| compound | case | functional | remark | energy of the transition state with respect to the separated reactants [eV] | reaction barrier from the adsorbed state [eV] | transition-state destabilization by the inhibitor (positive if raised), inhibited minus uninhibited surface at their respective best sites [eV] |
|---|---|---|---|---|---|---|
| amorphous SiO2 film surface with an areal OH density of 4.1/nm² | reaction O-H* + MoCl5 → O-MoCl4* + HCl at a full inhibitor layer of methanesulfonic acid (bound by MeSO3H + OH* → CH3SO3* + H2O; 3.4 per nm²), 1.45 nm² cell | optB88-vdW//r2SCAN+rVV10 | not checked against measurements; a higher saddle may lie on the way; one patch of a glass that a learned potential made; the slab has a lower form | 1.73 | 2.55 | 2.35 |